Simulation summary

With r2SCAN shifted to the HSE06 gap, we obtain for monoclinic sodium iron uranium nitride NaFeUN3 [P21/m, no. 11] a static index of refraction (electronic only) of 2.51, an ε∞ of 6.29, an optical constant n at 589 nm of 2.80, a zero-frequency electronic birefringence Δn(0) of 0.802, a refractive-index anisotropy at 589 nm of 1.125 and a photon energy hν at the 1 per micron onset of direct absorption of 2.36 eV.
Calculations on orthorhombic lead yttrium copper telluride PbYCuTe3 [Cmcm, no. 63] with r2SCAN+rVV10 shifted to the HSE06 gap yield a static index of refraction (electronic only) of 3.47, an ε∞ of 12.1, an optical constant n at 589 nm of 4.50, a zero-frequency electronic birefringence Δn(0) of 0.208, a refractive-index anisotropy at 589 nm of 0.339 and a photon energy hν at the 1 per micron onset of direct absorption of 1.77 eV.